DFT results

LAK on r²SCAN geometries predicts that an O atom (bonded to 4 In at 2.13 to 2.28 Å) (the lower in coupling of 2 such) in amorphous In-Ga-Zn oxide (In:Ga:Zn = 4:1:1) (defect-free, quenched sample 2) (remark: such values missed their lab check; a learned potential made the glass) has a C_Q(¹⁷O) of -1.64 MHz.
LAK on r²SCAN geometries predicts that an O atom (bonded to 4 Zn; 2.76 Å from the defect) at an O vacancy holding two H (charge 0; as two H on metals; the missing O was bonded to 2 Ga and 1 Zn; nearest metals Zn at 1.9 Å, Ga at 1.9 Å, Ga at 2.1 Å, Ga at 3.0 Å and Ga at 3.1 Å) in amorphous In-Ga-Zn oxide (In:Ga:Zn = 1:1:4) (remark: such values missed their lab check; a learned potential made the glass; includes a lasting rearrangement of the glass) has a C_Q(¹⁷O) of -1.87 MHz.
HSE06 on r²SCAN geometries gives an O atom (bonded to 1 In and 3 Zn; 3.48 Å from the defect) at interstitial H (charge +1; as a hydroxyl; nearest metals Zn at 2.4 Å, In at 2.6 Å, In at 2.7 Å, Zn at 2.9 Å and Zn at 3.0 Å) in a-InGaZnO4 obtained at a quenching rate of 3 K ps⁻¹ (remark: such values missed their lab check; a learned potential made the glass) a C_Q(¹⁷O) of -1.79 MHz.
LAK on r²SCAN geometries gives an O atom (bonded to 1 In and 2 Ga; 2.96 Å from the defect) at an O vacancy (charge 0; the missing O was bonded to 3 Ga; nearest metals Ga at 1.4 Å, Ga at 1.6 Å, Ga at 2.1 Å, Ga at 2.8 Å and Ga at 3.4 Å) in amorphous phase of In-Ga-Zn-O with 1:4:1 cation stoichiometry (remark: such values missed their lab check; a learned potential made the glass) a C_Q(¹⁷O) of 5.62 MHz.